## β-Si3N4(0001) with 6.0 NH2/nm² and 6.0 NH/nm², band of the rock of NH2 bonded to Si (mixed with the motion of the slab's own bonds; 7 modes per cell) at the reacting site before the step N-H* + HfI4 → N-HfI3* + HI, supercell cross-section 1.5 nm²
GGA-PBEsol results
remark: not checked against measurements
infrared intensity per cell for polarization perpendicular to the surface: 6.1 km/mol

## SiO2(101) (α-cristobalite, 4.9 single silanols/nm²), band of the O-H stretch of hydrogen-bonded OH bonded to Si (one mode per cell) at the reacting site after the step O-SiMe3* + ZrCl4 → O-ZrCl3* + SiMe3Cl (earlier: SiMe3(NMe2) binds at O-H and loses NMe2 as HNMe2), supercell cross-section 1.6 nm²
r2SCAN+rVV10 results
remark: not checked against measurements; the product may have lower forms
infrared intensity per cell for polarization perpendicular to the surface: 120 km/mol

## Si(110) slab with H atoms on the remaining surface sites, band of the Si-H stretch of SiH bonded to three Si (2 modes per cell) beside the reacting site before the step SiHCl3(g) → SiHCl2* + Cl* (at two bonded surface atoms (bare Ge and bare Ge)), supercell cross-section 1.3 nm²
r2SCAN+rVV10 results
remark: not checked against measurements
infrared intensity per cell for polarization perpendicular to the surface: 15 km/mol